compound; case; theory; remark; minimum energy thermochemically required for the reaction at 0 K [eV]
gas-phase ion-pair formation e⁻ + ScPhCl2 → ScCl2⁺ + Ph⁻ + e⁻; -; CCSD(T)//ωB97X-D3(BJ); not checked against measurements; 9.70
gas-phase dissociative ionization e⁻ + W(NMe2) → W + NMe2⁺ (rearranged) + 2 e⁻; -; PBE0-D3(BJ)//ωB97X-D3(BJ); "not checked against measurements; includes a large, rough spin-orbit shift; a ground state's spin is unsure"; 9.02
gas-phase ion-pair formation e⁻ + MnCp(CO)2(N2) → MnCp(CO)2⁻ + N2⁺ + e⁻; -; PBE0-D3(BJ)//ωB97X-D3(BJ); "not checked against measurements; the double hybrid and the other functionals disagree"; 15.30
the gas-phase dissociative electron attachment e⁻ + Ru(allyl)Cl(CO) → RuCl(CO) + allyl⁻; -; CCSD(T)//ωB97X-D3(BJ); "not checked against measurements; some of this molecule's thresholds have a large triples correction; a ground state's spin is unsure"; 3.02
gas-phase ion-pair formation e⁻ + ZrCpBr2 → ZrBr2⁺ + Cp⁻ + e⁻; -; CCSD(T)//ωB97X-D3(BJ); not checked against measurements; 10.30
gas-phase dissociative ionization e⁻ + HNsBu2 → CH3CHNHCH(CH3)CH2CH3⁺ + C2H5 + 2 e⁻; parent molecule: di-sec-butylamine; CCSD(T)//ωB97X-D3(BJ); -; 8.46
gas-phase ion-pair formation e⁻ + CrO2(NEtMe)2 → CrO2(NEtMe)⁻ + NEtMe⁺ (rearranged) + e⁻; -; B2GP-PLYP-D3(BJ)//ωB97X-D3(BJ); "not checked against measurements; the double hybrid and the other functionals disagree"; 7.35
gas-phase dissociative electron attachment e⁻ + CrCp(CO)(NO) → Cr(CO)(NO)⁻ + Cp; -; PBE0-D3(BJ)//ωB97X-D3(BJ); "not checked against measurements; a ground state's spin is unsure"; 2.62
the gas-phase dissociative ionization e⁻ + BF3(PMe3) → BF3⁺ + PMe3 + 2 e⁻; -; CCSD(T)//ωB97X-D3(BJ); not checked against measurements; 16.25
gas-phase dissociative electron attachment e⁻ + S(OiPr)2 → S(OiPr)⁻ + OiPr; -; PBE0-D3(BJ)//ωB97X-D3(BJ); not checked against measurements; 1.10
gas-phase dissociative electron attachment e⁻ + Te(OiPr)2 → Te(OiPr) + OiPr⁻; -; PBE0-D3(BJ)//ωB97X-D3(BJ); not checked against measurements; 0.69
the gas-phase dissociative ionization e⁻ + ScCp2(SH) → ScCp2⁺ + SH + 2 e⁻; -; ωB97M-V//ωB97X-D3(BJ); not checked against measurements; 8.97
electron-induced ion-pair dissociation of gaseous Cr(CO)₄ into CO⁺ and Cr(CO)₃⁻; -; CCSD(T)//ωB97X-D3(BJ); "not checked against measurements; some of this molecule's thresholds have a large triples correction; a ground state's spin is unsure"; 14.63
gas-phase dissociative electron attachment e⁻ + Zr(NHMe)(NMe2)3 → Zr(NHMe)(NMe2)2⁻ (rearranged) + NMe2; -; PBE0-D3(BJ)//ωB97X-D3(BJ); not checked against measurements; 3.55
gas-phase dissociative electron attachment e⁻ + Sc(NEtMe)2(OH) → Sc(NEtMe)(OH) + NEtMe⁻; -; ωB97M-V//ωB97X-D3(BJ); not checked against measurements; 3.14
gas-phase ion-pair formation e⁻ + YH(NEtMe)2 → YH(NEtMe)⁻ + NEtMe⁺ (rearranged) + e⁻; -; B2GP-PLYP-D3(BJ)//ωB97X-D3(BJ); not checked against measurements; 8.19